Simulation summary

- 2H-tungsten diselenide, tin substituting for selenium (Sn_{Se}), 1 out of 16: GFN1-xTB (tight binding) (remark: doubtful: it relaxed to a cell whose proportions differ from the given one's by over 8%) theoretical gap between filled and empty levels 0.000 eV
- Pd5AuAs (P4/mmm), neutral Au vacancy, 28-atom cell: DFT-HSE06 density of states within about 0.4 eV of the Fermi level 0.363 states/eV per atom
- Al4Pd5Mg (P4/mmm): PET-MAD-S 1.6 (machine-learned potential) volume 15 Å³ per atom
- H4CoO2Br2 (C2/m), neutral krypton in an interstitial position (Kr_{i}), calculated in a cell of 27 atoms: SOGGA11-X (remark: doubtful) theoretical widest gap near the Fermi level 6.301 eV
- Al2PdPtLa (100) surface (P4/nmm), film thickness 6.5 Å: optB88-vdW density of states within about 0.2 eV of the Fermi level 0.656 states/eV per atom
- CsNiI3 (P63/mmc), (10-10) surface, 13.7 Å film: DFT-PBEsol (remark: not the ground state) surface energy 0.1 J/m²
- CaPtGeSi2 (I4mm): DFT-r2SCAN formation energy -0.6 eV per atom
- Zn3Cu3Pt2 (Pmmm), neutral zinc vacancy (V_{Zn}) (site 1 of 3), 32-atom cell, μ_i = μ_i(pure element): DFT-PBEsol formation energy 1.7 eV
- Co3Si (010) surface (Cmcm), film thickness 7.3 Å: DFT (LDA) (remark: doubtful: it includes the strain energy of another functional's geometry) surface energy 3.6 J/m²
- CuPt6Zr (P4/mmm), neutral zirconium vacancy (V_{Zr}), 32-atom cell, μ_i = μ_i(pure element): PET-MAD-S 1.6 (machine-learned potential) formation energy 5.7 eV
- Cd4HgS2Se3 (P1), neutral Se-on-S antisite (next to 4 Cd), 30-atom cell, from the pure elements: DFT-HSE06 formation energy 0.0 eV
- SnGeBi4Te8, antimony substituting for bismuth (Sb_{Bi}) (site 1 of 2) in a sheet, 25% Sb doping: DFT-HSE06 lattice constant a 4.350 Å, lattice constant b 7.560 Å, height between the outermost atoms 11.06 Å, mean distance from the doped site to its 6 nearest neighbours 3.091 Å, change in area per atom -0.894 %
- TiW2Si2C5 (R3m), indium substituting for silicon (In_{Si}) (site 2 of 2), 1 out of 8: PET-OMat-S (machine-learned potential) substitution energy 2.3 eV
- NiPtIrHf (Pmmm), iron substituting for platinum (Fe_{Pt}), 1 out of 8: PET-OMat-S (machine-learned potential) substitution energy 1.4 eV
- Al5Co3Ru2 (110) surface (P4/mmm), film thickness 8.2 Å: DFT-r2SCAN work function 4.8 eV
- Sn4AuNi2 (11-20) surface (R-3m), film thickness 6.3 Å: DFT-r2SCAN surface energy 0.9 J/m²